We ran r2SCAN shifted to the HSE06 gap on TlAgCaF6 in P42nm, No. 102 and found that its onset of direct absorption at 1 per μm is 3.00 eV, its calculated onset above band gap is 0.35 eV, its onset of direct absorption at 10 per μm is 3.70 eV, its direct absorption at 589 nm is 0.00 per μm and its efficiency of an ideal solar cell 0.5 μm thick by direct absorption is 4.3 %.
When Na4MoO2N2 in P-1, No. 2 is calculated with r2SCAN shifted to the HSE06 gap, the onset of direct absorption at 1 per μm is 3.67 eV, the calculated onset above band gap is 0.18 eV, the onset of direct absorption at 10 per μm is 4.05 eV, the direct absorption at 589 nm is 0.00 per μm and the efficiency of an ideal solar cell 0.5 μm thick by direct absorption is 0.7 %.
We ran r2SCAN+rVV10 shifted to the HSE06 gap on SrZnBr4 in I41/a, No. 88 and found that its onset of direct absorption at 1 per μm is 4.74 eV, its calculated onset above band gap is 0.04 eV, its onset of direct absorption at 10 per μm is 5.28 eV, its direct absorption at 589 nm is 0.00 per μm and its efficiency of an ideal solar cell 0.5 μm thick by direct absorption is 0.0 %.
We ran r2SCAN shifted to the HSE06 gap on LiAcTeO5 in C2/c, No. 15 and found that its onset of direct absorption at 1 per μm is 4.93 eV, its calculated onset above band gap is 0.38 eV, its onset of direct absorption at 10 per μm is 5.58 eV, its direct absorption at 589 nm is 0.00 per μm and its efficiency of an ideal solar cell 0.5 μm thick by direct absorption is 0.0 %.
We ran r2SCAN shifted to the HSE06 gap on Na5TcO4F2 in Amm2, No. 38 and found that its onset of direct absorption at 1 per μm is 2.96 eV, its calculated onset above band gap is 0.03 eV, its onset of direct absorption at 10 per μm is 3.19 eV, its direct absorption at 589 nm is 0.00 per μm and its efficiency of an ideal solar cell 0.5 μm thick by direct absorption is 5.0 %.
We ran r2SCAN+rVV10 shifted to the HSE06 gap on CaTeO3 in Pca21 and found that its onset of direct absorption at 1 per μm is 5.02 eV, its calculated onset above band gap is 0.22 eV, its onset of direct absorption at 10 per μm is 5.34 eV, its direct absorption at 589 nm is 0.00 per μm and its efficiency of an ideal solar cell 0.5 μm thick by direct absorption is 0.0 %.
We ran r2SCAN+rVV10 shifted to the HSE06 gap on Cs2NdGdS4 in P-3m1, No. 164 (remark: 4f levels left out) and found that its onset of direct absorption at 1 per μm is 3.47 eV, its calculated onset above band gap is 0.41 eV, its onset of direct absorption at 10 per μm is 3.62 eV, its direct absorption at 589 nm is 0.00 per μm and its efficiency of an ideal solar cell 0.5 μm thick by direct absorption is 1.4 %.
We ran r2SCAN shifted to the HSE06 gap on ZnBeSe2 in I-42d, No. 122 and found that its onset of direct absorption at 1 per μm is 3.65 eV, its calculated onset above band gap is 0.04 eV, its onset of direct absorption at 10 per μm is 4.44 eV, its direct absorption at 589 nm is 0.00 per μm and its efficiency of an ideal solar cell 0.5 μm thick by direct absorption is 0.7 %.
We ran r2SCAN+rVV10 shifted to the HSE06 gap on Ba2CdO2Br2 in C2/m and found that its onset of direct absorption at 1 per μm is 4.97 eV, its calculated onset above band gap is 0.21 eV, its onset of direct absorption at 10 per μm is 5.67 eV, its direct absorption at 589 nm is 0.00 per μm and its efficiency of an ideal solar cell 0.5 μm thick by direct absorption is 0.0 %.
When K4CeDy3S8 in R-3m, No. 166 is calculated with r2SCAN+rVV10 shifted to the HSE06 gap (remark: 4f levels left out), the onset of direct absorption at 1 per μm is 3.15 eV, the calculated onset above band gap is 0.34 eV, the onset of direct absorption at 10 per μm is 5.48 eV, the direct absorption at 589 nm is 0.00 per μm and the efficiency of an ideal solar cell 0.5 μm thick by direct absorption is 2.9 %.
We ran r2SCAN shifted to the HSE06 gap on NaTlCrO4 in P21/m, No. 11 and found that its onset of direct absorption at 1 per μm is 3.98 eV, its calculated onset above band gap is 0.17 eV, its onset of direct absorption at 10 per μm is 4.20 eV, its direct absorption at 589 nm is 0.00 per μm and its efficiency of an ideal solar cell 0.5 μm thick by direct absorption is 0.0 %.
When C12H18O4 in Cc, No. 9 is calculated with r2SCAN+rVV10 shifted to the HSE06 gap, the onset of direct absorption at 1 per μm is 4.73 eV, the calculated onset above band gap is 0.00 eV, the onset of direct absorption at 10 per μm is 4.75 eV, the direct absorption at 589 nm is 0.00 per μm and the efficiency of an ideal solar cell 0.5 μm thick by direct absorption is 0.0 %.
We ran r2SCAN shifted to the HSE06 gap on La3GdO4Br4 in P4mm and found that its onset of direct absorption at 1 per μm is 5.49 eV, its calculated onset above band gap is 0.13 eV, its onset of direct absorption at 10 per μm is 6.51 eV, its direct absorption at 589 nm is 0.00 per μm and its efficiency of an ideal solar cell 0.5 μm thick by direct absorption is 0.0 %.
When Ba2YScO5 in Cmc21, No. 36 is calculated with r2SCAN shifted to the HSE06 gap, the onset of direct absorption at 1 per μm is 5.06 eV, the calculated onset above band gap is 0.39 eV, the onset of direct absorption at 10 per μm is 5.78 eV, the direct absorption at 589 nm is 0.00 per μm and the efficiency of an ideal solar cell 0.5 μm thick by direct absorption is 0.0 %.
When Ni3Pa2O8 in C2/m, No. 12 is calculated with r2SCAN+U shifted to the HSE06 gap, the onset of direct absorption at 1 per μm is 4.00 eV, the calculated onset above band gap is 0.00 eV, the onset of direct absorption at 10 per μm is 4.45 eV, the direct absorption at 589 nm is 0.00 per μm and the efficiency of an ideal solar cell 0.5 μm thick by direct absorption is 0.0 %.
We ran r2SCAN shifted to the HSE06 gap on RbEu(SO4)2 in C2/c, No. 15 and found that its onset of direct absorption at 1 per μm is 2.93 eV, its calculated onset above band gap is 0.05 eV, its onset of direct absorption at 10 per μm is 3.05 eV, its direct absorption at 589 nm is 0.00 per μm and its efficiency of an ideal solar cell 0.5 μm thick by direct absorption is 5.3 %.
When C16H12Br2CuN8 in P-1, No. 2 is calculated with r2SCAN+rVV10 shifted to the HSE06 gap, the onset of direct absorption at 1 per μm is 3.06 eV, the calculated onset above band gap is 0.16 eV, the onset of direct absorption at 10 per μm is 4.12 eV, the direct absorption at 589 nm is 0.00 per μm and the efficiency of an ideal solar cell 0.5 μm thick by direct absorption is 3.4 %.
When BeVF4 in Cmcm, No. 63 is calculated with r2SCAN+U shifted to the HSE06 gap, the onset of direct absorption at 1 per μm is 5.91 eV, the calculated onset above band gap is 1.28 eV, the onset of direct absorption at 10 per μm is 6.19 eV, the direct absorption at 589 nm is 0.00 per μm and the efficiency of an ideal solar cell 0.5 μm thick by direct absorption is 0.0 %.
When RbLi2ScBr6 in R-3 is calculated with r2SCAN+rVV10 shifted to the HSE06 gap, the onset of direct absorption at 1 per μm is 4.75 eV, the calculated onset above band gap is 0.09 eV, the onset of direct absorption at 10 per μm is 4.85 eV, the direct absorption at 589 nm is 0.00 per μm and the efficiency of an ideal solar cell 0.5 μm thick by direct absorption is 0.0 %.
We ran r2SCAN+rVV10 shifted to the HSE06 gap on CsPbYBr6 in P312, No. 149 and found that its onset of direct absorption at 1 per μm is 4.86 eV, its calculated onset above band gap is 0.01 eV, its onset of direct absorption at 10 per μm is 4.93 eV, its direct absorption at 589 nm is 0.00 per μm and its efficiency of an ideal solar cell 0.5 μm thick by direct absorption is 0.0 %.
We ran r2SCAN+rVV10 shifted to the HSE06 gap on Cs3TlO3 in C2/m, No. 12 and found that its onset of direct absorption at 1 per μm is 3.21 eV, its calculated onset above band gap is 0.16 eV, its onset of direct absorption at 10 per μm is 3.58 eV, its direct absorption at 589 nm is 0.00 per μm and its efficiency of an ideal solar cell 0.5 μm thick by direct absorption is 2.6 %.
When C20H22N2NiO10S2 in P-1, No. 2 is calculated with r2SCAN+rVV10 shifted to the HSE06 gap, the onset of direct absorption at 1 per μm is 3.86 eV, the calculated onset above band gap is 0.40 eV, the onset of direct absorption at 10 per μm is 3.91 eV, the direct absorption at 589 nm is 0.00 per μm and the efficiency of an ideal solar cell 0.5 μm thick by direct absorption is 0.2 %.
When (NH4)2CuCl4·2H2O in P42/mnm, No. 136 is calculated with r2SCAN+rVV10 shifted to the HSE06 gap, the onset of direct absorption at 1 per μm is 3.45 eV, the calculated onset above band gap is 0.18 eV, the onset of direct absorption at 10 per μm is 3.56 eV, the direct absorption at 589 nm is 0.00 per μm and the efficiency of an ideal solar cell 0.5 μm thick by direct absorption is 1.3 %.
When La3CuGeS7 in P63, No. 173 is calculated with r2SCAN shifted to the HSE06 gap, the onset of direct absorption at 1 per μm is 3.12 eV, the calculated onset above band gap is 0.41 eV, the onset of direct absorption at 10 per μm is 3.44 eV, the direct absorption at 589 nm is 0.00 per μm and the efficiency of an ideal solar cell 0.5 μm thick by direct absorption is 3.2 %.
When farringtonite-type MgCo2(PO4)2 is calculated with r2SCAN+U shifted to the HSE06 gap, the onset of direct absorption at 1 per μm is 4.95 eV, the calculated onset above band gap is 0.01 eV, the onset of direct absorption at 10 per μm is 6.38 eV, the direct absorption at 589 nm is 0.00 per μm and the efficiency of an ideal solar cell 0.5 μm thick by direct absorption is 0.0 %.
We ran r2SCAN shifted to the HSE06 gap on Ba3CuPtO6 in C2/c, No. 15 and found that its onset of direct absorption at 1 per μm is 3.26 eV, its calculated onset above band gap is 0.04 eV, its onset of direct absorption at 10 per μm is 3.45 eV, its direct absorption at 589 nm is 0.00 per μm and its efficiency of an ideal solar cell 0.5 μm thick by direct absorption is 2.4 %.
When Cs3PdH7 in P4/mbm, No. 127 is calculated with r2SCAN shifted to the HSE06 gap, the onset of direct absorption at 1 per μm is 4.03 eV, the calculated onset above band gap is 1.04 eV, the onset of direct absorption at 10 per μm is 4.72 eV, the direct absorption at 589 nm is 0.00 per μm and the efficiency of an ideal solar cell 0.5 μm thick by direct absorption is 0.8 %.
When PbZr3O8 in I-42m, No. 121 is calculated with r2SCAN shifted to the HSE06 gap, the onset of direct absorption at 1 per μm is 3.69 eV, the calculated onset above band gap is 0.10 eV, the onset of direct absorption at 10 per μm is 4.03 eV, the direct absorption at 589 nm is 0.00 per μm and the efficiency of an ideal solar cell 0.5 μm thick by direct absorption is 0.6 %.
We ran r2SCAN shifted to the HSE06 gap on Sr3CdPdO6 in R-3c and found that its onset of direct absorption at 1 per μm is 3.72 eV, its calculated onset above band gap is 0.19 eV, its onset of direct absorption at 10 per μm is 3.98 eV, its direct absorption at 589 nm is 0.00 per μm and its efficiency of an ideal solar cell 0.5 μm thick by direct absorption is 0.5 %.
We ran r2SCAN shifted to the HSE06 gap on melilite-type Ba2MgGe2O7 and found that its onset of direct absorption at 1 per μm is 5.71 eV, its calculated onset above band gap is 0.19 eV, its onset of direct absorption at 10 per μm is 6.39 eV, its direct absorption at 589 nm is 0.00 per μm and its efficiency of an ideal solar cell 0.5 μm thick by direct absorption is 0.0 %.
When CsAl(NH2)4 in P4/n, No. 85 is calculated with r2SCAN+rVV10 shifted to the HSE06 gap, the onset of direct absorption at 1 per μm is 5.49 eV, the calculated onset above band gap is 0.55 eV, the onset of direct absorption at 10 per μm is 6.28 eV, the direct absorption at 589 nm is 0.00 per μm and the efficiency of an ideal solar cell 0.5 μm thick by direct absorption is 0.0 %.
When wöhlerite (Na2Ca4ZrNbSi4O17F) is calculated with r2SCAN shifted to the HSE06 gap, the onset of direct absorption at 1 per μm is 6.02 eV, the calculated onset above band gap is 0.29 eV, the onset of direct absorption at 10 per μm is 6.37 eV, the direct absorption at 589 nm is 0.00 per μm and the efficiency of an ideal solar cell 0.5 μm thick by direct absorption is 0.0 %.